Computed values

| crystal | symmetry | method | bulk modulus [GPa] |
|---|---|---|---|
| Y7NbSn16 | P-1 | r2SCAN meta-GGA | 66 |
| Cd31CmPTe23S8 | Cm | r2SCAN+rVV10 | 46 |
| Hf2Os3Al2 | I4/mmm | r2SCAN meta-GGA | 226 |
| MnHf2N4 | P63/mmc | r2SCAN meta-GGA | 233 |
| NaAl2TaN4 | P-3m1 | r2SCAN+rVV10 | 164 |
| Cr3N4 | P-3m1 | r2SCAN meta-GGA | 236 |
| Ni2GaSi | P21/m | DFT (PBEsol) | 160 |
| Co8Ir15Zn9 | P-6m2 | r2SCAN meta-GGA | 245 |
| Ni2CuAl3 | P-3m1 | r2SCAN meta-GGA | 164 |
| PtTi13O28 | C2 | r2SCAN+U | 193 |
| antiperovskite La3InO | - | r2SCAN meta-GGA | 70 |
| PbTeSe3 | R3c | r2SCAN+rVV10 | 25 |
| CsRh4Ge3 | P4/mmm | DFT (PBEsol) | 55 |
| K24Mo11O45 | P1 | r2SCAN meta-GGA | 27 |
| Sr4SnTeSe | I212121 | r2SCAN+rVV10 | 26 |
| Cs2GeTe3 | C2/m | r2SCAN+rVV10 | 11 |
| CuRhVO6 | P-421m | r2SCAN meta-GGA | 211 |
| NbSeS | Pnma | r2SCAN+rVV10 | 46 |
| Zr6Au3C4 | R-3m | DFT (PBEsol) | 175 |
| FeNi2 | P-3m1 | r2SCAN meta-GGA | 201 |
| FePtGa2 | P21 | r2SCAN meta-GGA | 147 |
| KYZrO4 | Pmc21 | r2SCAN meta-GGA | 116 |
| Zr6B4AsN3 | P-6m2 | r2SCAN meta-GGA | 222 |
| Pb2Mn5O12 | P-1 | r2SCAN+rVV10 | 74 |